## one Zr adatom on free-standing monolayer 1T-PtSe2 with one Pt vacancy, adsorbed from above
r2SCAN+rVV10 results
remark: this method missed its lab check; the atom pulls one of the sheet's from its place
height relative to the layer mid-plane (negative below): 0.13 Å

## lone molybdenum atom on a free-standing one-layer 1H-MoTe2 membrane with one missing Te atom in the top face, adsorbed from above
r2SCAN+rVV10 results
remark: this method missed its lab check
height relative to the layer mid-plane (negative below): 1.01 Å

## one Re atom on free-standing monolayer 1H-MoSe2 with O in place of one Se of the upper face, at the transition state for passing through
r2SCAN+rVV10 results
height relative to the layer mid-plane (negative below): 1.90 Å
Bader charge of Re: 0.65 e
Hirshfeld magnetic moment of Re: 0.36 μB
total spin magnetic moment: 1 μB
d_min(Re–O): 2.06 Å
d_min(Re–Mo): 2.20 Å